First-principles data

* monoclinic PtTaGe (space group P2₁/m): HSE06 average DOS within approximately ±0.4 eV of the Fermi level 0.266 states/eV per atom, Voigt–Reuss–Hill shear modulus 84.71 GPa, Hill Young's modulus EH 223.0 GPa, Poisson's ratio (Voigt–Reuss–Hill average) 0.316, longitudinal sound velocity vl (polycrystalline) 4.513 km s⁻¹, S-wave velocity of the polycrystalline material 2.341 km s⁻¹